Calculated properties

compound	space group	case	method	remark	result
Y4OsBr4	C2/c	Re_Os center, substitution level 1/4	DFT-PBEsol	-	substitution energy E_sub 0.69 eV
Pd2NiSiGe3	Cm	-	MACE-MPA-0 (machine-learned potential)	-	bulk modulus K 111 GPa
Cr4ZnC2P	P-6m2	-	DFT (LDA)	-	N(E) within ~0.4 eV of EF 0.925 states/eV per atom
In7P6As	R3m	Pb substituting for In (site 2 of 7), 1 in 21	hybrid DFT (HSE06)	-	computed energy gap between occupied and unoccupied states 0.000 eV
ZrTiAg(101) surface	P4/nmm	9.7 Å thick	hybrid DFT (HSE06)	-	N(E) within ~0.2 eV of EF 0.756 states/eV per atom
Ti3VTe6	R-3	Zr_Ti center (6-fold site), substitution level 1/12	PBEsol+DMFT	-	maximum long-time d-shell magnetic moment in the paramagnetic phase 2.365 μB; largest instantaneous d-electron local moment 2.760 μB
Sn5Te7	P-3m1	Sb_Sn center (site 3 of 3), 5% Sb doping	hybrid DFT (HSE06)	-	N(E) within ~0.4 eV of EF 0.443 states/eV per atom
BaAg2GeSSe3	P1	neutral Va_Se center (site 1 of 3), 32-atom cell, μi = μi(pure element)	DFT (r2SCAN)	-	E_form 1.90 eV
Ba6Au3Cu9Zn2As10	C2	two dopants in close proximity	SG4	-	N(E) within ~0.4 eV of EF 0.317 states/eV per atom
PtSi2	Pnnm	Ga_Si center, substitution level 1/16	DFT (LDA)	doubtful: it includes the strain energy of another functional's geometry	substitution energy E_sub 0.28 eV
CsAuC2	C2/m	-	DFT (r2SCAN)	-	mean atomic volume 29.8 Å3/atom
Y2MnPt3Ga4	P-4m2	neutral Y vacancy, 30-atom cell	DFT (r2SCAN)	-	N(E) within ~0.4 eV of EF 0.523 states/eV per atom; degree of spin polarisation around EF -6.50 %; total magnetic moment per cell 9.598 μB; maximum atom-resolved spin moment 3.631 μB
Ta2NbCN2	Cm	neutral Va_Ta center (site 3 of 4), 36 atoms per supercell	DFT (r2SCAN)	-	N(E) within ~0.4 eV of EF 0.387 states/eV per atom
stannite Cu2CdSiTe4	I-42m	vanadium substituting for Cd, substitution level 1/4	DD-r2SCANH	-	total magnetic moment per cell 3 μB; maximum atom-resolved spin moment 2.779 μB
VMo2	I4/mmm	neutral C_i center, 27 atoms per supercell	PBEsol+DMFT	-	maximum long-time d-shell magnetic moment in the paramagnetic phase 0.126 μB; largest instantaneous d-electron local moment 1.825 μB
Y4Se3S	Pm-3m	neutral S vacancy, 32-atom cell, from the pure elements	DFT-PBEsol	-	E_form 4.09 eV